DFT results

At the r2SCAN meta-GGA level, the Shockley partial of 90° character in BN (F$\bar{4}$3m) (Burgers vector 1/6⟨112⟩, line along ⟨110⟩, glide plane (111), lowest core structure found, dipole array with cores 12 Å apart) (remark: not checked against measurements) shows a shortest B-N bond (at the N core) of 1.48 Å and a longest B-N bond (at the N core) of 1.69 Å.